Simulation summary

crystal & symmetry & method & direction-averaged hole mass from G0W0 [m_e] \\
\hline
ordered BeTe0.5Se0.5 & P-4m2 & G0W0 from r²SCAN, with spin-orbit coupling where it matters, averaged at 300 K, over all directions & 0.414 \\